compound; case; method; remark; thermochemical threshold Eth(0 K) [eV]
gas-phase dissociative ionization e⁻ + InMe(dmae) → In(dmae) + CH3⁺ + 2 e⁻; dmae: 2-dimethylaminoethoxo; ωB97M-V//ωB97X-D3(BJ); not checked against measurements; 10.54
gas-phase dissociative ionization e⁻ + GeF4(NMe3) → GeF3(NMe3) + F⁺ + 2 e⁻; -; ωB97M-V//ωB97X-D3(BJ); not checked against measurements; 22.68